At the DFT (r2SCAN) level, F-43m SiGe containing 7.3×10²⁰ cm⁻³ of Zn_Si defects (3.12% of Si sites) (ordered-alloy model without spin-orbit coupling, periodic arrangement of neutral dopant atoms, undoped bulk r2SCAN cell dimensions) (remark: the same calculation in HSE06 missed its lab check) shows a calculated ΔE_g (undoped host, same hole density, jellium background) of 0.032 eV, a conductivity effective mass of the undoped host with an equal hole concentration in jellium of 0.349 m₀ and an unscreened plasma frequency ħω_p (undoped host, same hole density, compensating jellium) of 2.41 eV. At the DFT (r2SCAN) level, SiGe (F-43m) with V on 3.12% of the Si sites (7.3×10²⁰ cm⁻³) (ordered alloy, periodic array of neutral dopants, at the undoped r2SCAN lattice, no spin-orbit coupling) (remark: the same calculation in HSE06 missed its lab check) shows a calculated ΔE_g (undoped host, same hole density, jellium background) of 0.016 eV, a conductivity effective mass of the undoped host with an equal hole concentration in jellium of 0.318 m₀ and an unscreened plasma frequency ħω_p (undoped host, same hole density, compensating jellium) of 1.78 eV. According to DFT (r2SCAN), Zn2SnO4 (P4122) with substitutional Ta_Sn on 6.25% of Sn sites, 7.7×10²⁰ /cm³ (without spin-orbit coupling, periodic arrangement of neutral dopant atoms, undoped bulk r2SCAN cell dimensions) (remark: the same calculation in HSE06 missed its lab check) has a calculated band gap change of the undoped host at the same electron concentration in a jellium background of -0.010 eV, an increase in the optical gap ΔE_g,opt (undoped host, equal electron density in jellium) of 0.955 eV, an optical mass of the pristine host at the same free-electron density with compensating jellium of 0.398 m₀ and an unscreened plasma energy E_p of the undoped host with an equal conduction-electron density on a uniform positive background of 1.63 eV. At the HSE06 on r2SCAN geometries level, AlAs (space group F-43m) doped with Ge to 1.4×10²¹ cm⁻³ (6.25% substitution of As) (without spin-orbit coupling, periodic arrangement of neutral dopant atoms, undoped bulk r2SCAN cell dimensions) (remark: this method missed its lab check) shows a calculated ΔE_g (undoped host, same hole density, jellium background) of 0.020 eV, a conductivity effective mass of the undoped host with an equal hole concentration in jellium of 0.554 m₀ and an unscreened plasma frequency ħω_p (undoped host, same hole density, compensating jellium) of 1.84 eV. According to TASK on r2SCAN geometries, MgZnO2(Pmc21):Nb_Mg 6.25%, 1.3×10²¹ cm⁻³ (ordered-alloy model without spin-orbit coupling, periodic arrangement of neutral dopant atoms, undoped bulk r2SCAN cell dimensions) (remark: the same calculation in HSE06 missed its lab check) has a calculated band gap change of the undoped host at the same electron concentration in a jellium background of -0.095 eV, an increase in the optical gap ΔE_g,opt (undoped host, equal electron density in jellium) of 0.948 eV, an optical mass of the pristine host at the same free-electron density with compensating jellium of 0.512 m₀ and an unscreened plasma energy E_p of the undoped host with an equal conduction-electron density on a uniform positive background of 1.89 eV. At the LAK on r2SCAN+rVV10 geometries level, Nb-doped 2H-MoS2 (P63/mmc) with 3.12% of Mo sites substituted (5.8×10²⁰ cm⁻³) (layered crystal in bulk form, neutral dopant superlattice, r2SCAN+rVV10 cell parameters of the undoped host, SOC excluded) (remark: the same calculation in HSE06 missed its lab check) shows a calculated ΔE_g (undoped host, same hole density, jellium background) of 0.003 eV, a conductivity effective mass of the undoped host with an equal hole concentration in jellium of 0.838 m₀ and an unscreened plasma frequency ħω_p (undoped host, same hole density, compensating jellium) of 0.974 eV. According to DFT (r2SCAN), R3m InGaZnO4 with W substituted for 6.25% of the Zn atoms (7.7×10²⁰ cm⁻³) (Ga and Zn each in their own layers, supercell of neutral dopants, lattice constants from undoped r2SCAN, 3m dopant site, SOC not included) (remark: the same calculation in HSE06 missed its lab check) has a calculated band gap change of the undoped host at the same electron concentration in a jellium background of 0.000 eV, an increase in the optical gap ΔE_g,opt (undoped host, equal electron density in jellium) of 1.447 eV, an optical mass of the pristine host at the same free-electron density with compensating jellium of 0.497 m₀ and an unscreened plasma energy E_p of the undoped host with an equal conduction-electron density on a uniform positive background of 2.06 eV. According to HSE06 on r2SCAN geometries, substitutionally Br-doped w-CdS (P6_3mc), Br on 6.25% of the S sites, 1.2×10²¹ cm⁻³ (periodically arranged neutral impurities, cell dimensions from r2SCAN+rVV10 for the undoped crystal, no spin-orbit interaction) (remark: this method missed its lab check) has a calculated band gap change of the undoped host at the same electron concentration in a jellium background of -0.145 eV, an increase in the optical gap ΔE_g,opt (undoped host, equal electron density in jellium) of 1.536 eV, an optical mass of the pristine host at the same free-electron density with compensating jellium of 0.469 m₀ and an unscreened plasma energy E_p of the undoped host with an equal conduction-electron density on a uniform positive background of 1.92 eV. At the r2SCAN on r2SCAN+rVV10 geometries level, Nb-doped 2H-MoTe2 (P63/mmc) with 4.17% of Mo sites substituted (5.4×10²⁰ cm⁻³) (layered crystal in bulk form, neutral dopant superlattice, r2SCAN+rVV10 cell parameters of the undoped host, SOC excluded) (remark: the same calculation in HSE06 missed its lab check) shows a calculated ΔE_g (undoped host, same hole density, jellium background) of 0.005 eV. According to LAK on r2SCAN geometries, GaSb (F-43m) with Be on 1.56% of the Ga sites (2.7×10²⁰ cm⁻³) (periodic array of neutral dopants, at the undoped r2SCAN+rVV10 lattice, no spin-orbit coupling) (remark: the same calculation in HSE06 missed its lab check) has a calculated ΔE_g (undoped host, same hole density, jellium background) of -0.003 eV, an optical band gap widening (undoped host, same hole concentration, jellium background) of 0.317 eV, a conductivity effective mass of the undoped host with an equal hole concentration in jellium of 0.311 m₀ and an unscreened plasma frequency ħω_p (undoped host, same hole density, compensating jellium) of 1.10 eV. According to DFT (r2SCAN), crystalline Si3Ge (P-4m2) with 1.9×10²⁰ cm⁻³ of B impurities at 0.521% Si-site occupancy (ordered alloy, q = 0 dopants in a periodic supercell, 4 Si first neighbours, undoped-host r2SCAN lattice parameters, -42m site symmetry, scalar-relativistic) (remark: the same calculation in HSE06 missed its lab check; another form is close in energy, and other methods may prefer it) has a calculated ΔE_g (undoped host, same hole density, jellium background) of 0.004 eV, a conductivity effective mass of the undoped host with an equal hole concentration in jellium of 0.315 m₀ and an unscreened plasma frequency ħω_p (undoped host, same hole density, compensating jellium) of 0.908 eV. At the DFT (r2SCAN) level, crystalline Si3Ge (P-4m2) with 3.8×10²⁰ cm⁻³ of As impurities at 1.04% Si-site occupancy (ordered alloy, neutral dopant supercell, mm2 site bonded to 2 Si and 2 Ge, cell not relaxed after doping (undoped r2SCAN lattice), no spin-orbit) (remark: the same calculation in HSE06 missed its lab check; another form is close in energy, and other methods may prefer it) shows a calculated band gap change of the undoped host at the same electron concentration in a jellium background of 0.000 eV. At the LAK on r2SCAN geometries level, SiGe (space group F-43m) doped with Cd to 1.5×10²¹ cm⁻³ (6.25% substitution of Ge) (ordered-alloy model without spin-orbit coupling, periodic arrangement of neutral dopant atoms, undoped bulk r2SCAN cell dimensions) (remark: the same calculation in HSE06 missed its lab check) shows a calculated ΔE_g (undoped host, same hole density, jellium background) of 0.059 eV, a conductivity effective mass of the undoped host with an equal hole concentration in jellium of 0.410 m₀ and an unscreened plasma frequency ħω_p (undoped host, same hole density, compensating jellium) of 3.14 eV. At the LAK on r2SCAN geometries level, Pmc2₁ MgZnO2 with an H-for-O substitution level of 1.56% (6.6×10²⁰ cm⁻³) (ordered alloy, periodic array of neutral dopants, site beside 2 Mg and 2 Zn, at the undoped r2SCAN lattice, site symmetry m, no spin-orbit coupling) (remark: the same calculation in HSE06 missed its lab check; another form is close in energy, and other methods may prefer it) shows a calculated band gap change of the undoped host at the same electron concentration in a jellium background of -0.004 eV, an increase in the optical gap ΔE_g,opt (undoped host, equal electron density in jellium) of 0.742 eV, an optical mass of the pristine host at the same free-electron density with compensating jellium of 0.440 m₀ and an unscreened plasma energy E_p of the undoped host with an equal conduction-electron density on a uniform positive background of 1.44 eV. At the TASK on r2SCAN geometries level, BAs (space group F-43m) doped with S to 1.1×10²¹ cm⁻³ (3.12% substitution of As) (without spin-orbit coupling, periodic arrangement of neutral dopant atoms, undoped bulk r2SCAN cell dimensions) (remark: the same calculation in HSE06 missed its lab check) shows a calculated band gap change of the undoped host at the same electron concentration in a jellium background of -0.020 eV, an optical mass of the pristine host at the same free-electron density with compensating jellium of 0.347 m₀ and an unscreened plasma energy E_p of the undoped host with an equal conduction-electron density on a uniform positive background of 2.13 eV. At the LAK on r2SCAN geometries level, F-43m AlP containing 3.8×10²⁰ cm⁻³ of C_P defects (1.56% of P sites) (without spin-orbit coupling, periodic arrangement of neutral dopant atoms, undoped bulk r2SCAN cell dimensions) (remark: the same calculation in HSE06 missed its lab check) shows a calculated ΔE_g (undoped host, same hole density, jellium background) of 0.013 eV, a conductivity effective mass of the undoped host with an equal hole concentration in jellium of 0.661 m₀ and an unscreened plasma frequency ħω_p (undoped host, same hole density, compensating jellium) of 0.890 eV.